{"compound": "Sr3Ag2Zn2P4", "space_group": "P-3m1", "system": "neutral Ag vacancy, 33-atom cell", "method": "PBEsol", "density of states N(E) averaged over approximately EF ± 0.4 eV [states/eV per atom]": 0.099}
{"compound": "SnSi5CGe5", "space_group": "Pmm2", "system": "point defect V_Si[0] (site 2 of 5), supercell size: 48 atoms", "method": "PBEsol", "density of states N(E) averaged over approximately EF ± 0.4 eV [states/eV per atom]": 0.212}
{"compound": "TaW4S9Te", "space_group": "R3m", "system": "point defect V_S[0] (site 6 of 9), supercell size: 45 atoms", "method": "r2SCAN", "density of states N(E) averaged over approximately EF ± 0.4 eV [states/eV per atom]": 0.101}
{"compound": "Zr3InC", "space_group": "C2/m", "system": "(110) surface plane, 8.4 Å slab", "method": "HSE06", "density of states N(E) averaged over approximately EF ± 0.2 eV [states/eV per atom]": 0.576}
{"compound": "Ta2MoVS8", "space_group": "Pmm2", "system": "Cl substituting for S (next to 2 Ta and 1 V), 6.25% Cl", "method": "v2-sregTM", "density of states N(E) averaged over approximately EF ± 0.4 eV [states/eV per atom]": 0.434, "spin polarisation in the vicinity of the Fermi level [%]": -8.68, "M_tot per cell [Bohr magnetons]": 2.382, "largest local spin magnetic moment μ_spin [Bohr magnetons]": 1.036}
{"compound": "Cu5Zn6", "space_group": "Immm", "system": "point defect V_Zn[0] (11-fold site), supercell size: 33 atoms", "method": "HSE06", "density of states N(E) averaged over approximately EF ± 0.4 eV [states/eV per atom]": 0.216}
{"compound": "PtS", "space_group": "P42/m", "system": "Ag substituting for Pt (site 2 of 3), 1 in 16", "method": "PET-OMAD-S (machine-learned potential)", "ΔE_sub [eV]": 0.89}
{"compound": "RhPdZnGa", "system": "film with its surfaces parallel to the (110) planes, ≈8 Å thick, Ga → Sn substitution at the outermost Ga sites", "method": "PBEsol", "mean nearest-neighbour (NN) spacing [angstrom]": 2.560, "height difference Δz between the highest and lowest atoms [angstrom]": 7.155, "distance from a substituent to the closest unsubstituted atom of the slab [angstrom]": 2.635}
{"compound": "Co3Pd", "space_group": "P4/mmm", "system": "point defect O_i[0], supercell size: 32 atoms", "method": "PBEsol", "density of states N(E) averaged over approximately EF ± 0.4 eV [states/eV per atom]": 1.075, "spin polarisation in the vicinity of the Fermi level [%]": -61.76, "M_tot per cell [Bohr magnetons]": 43.48, "largest local spin magnetic moment μ_spin [Bohr magnetons]": 1.796}
{"compound": "CaH4O2BrCl", "space_group": "Cm", "method": "WC", "formation enthalpy [eV/atom]": -1.51}
{"compound": "LaCrS3", "space_group": "Pnma", "system": "(010) surface plane, 5.7 Å slab", "method": "HSE06", "γ_surf [J m⁻²]": 0.98}
{"compound": "Sc2PAs", "space_group": "R-3m", "system": "(11-20) surface plane, 9.4 Å slab", "method": "MACE-MPA-0 (machine-learned potential)", "γ_surf [J m⁻²]": 1.42}
{"compound": "MgScPd4Ga2", "space_group": "P4/mmm", "system": "point defect Ag_Pd, 1 in every 16 substituted", "method": "r2SCAN+rVV10", "density of states N(E) averaged over approximately EF ± 0.4 eV [states/eV per atom]": 0.426}
{"compound": "Ir2CoPt", "space_group": "P4mm", "system": "Pd substituting for Co, 1 in 8", "method": "PBEsol", "ΔE_sub [eV]": 0.29}
{"compound": "Ta4NbMoC3", "space_group": "P3m1", "system": "point defect V_Ta[0] (site 1 of 4), supercell size: 36 atoms", "method": "HSE06", "density of states N(E) averaged over approximately EF ± 0.4 eV [states/eV per atom]": 0.266}
{"compound": "RbEuAsS3", "space_group": "P2_1/c", "system": "point defect Sr_Rb, 1 in every 4 substituted", "method": "HISS", "calculated energy separation between the highest filled and lowest empty states [eV]": 1.551, "M_tot per cell [Bohr magnetons]": 27, "largest local spin magnetic moment μ_spin [Bohr magnetons]": 6.944}